At the SOGGA11-X level, rhombohedral K3TeO3F3 (#146) shows a calculated band-gap energy of 6.8 eV.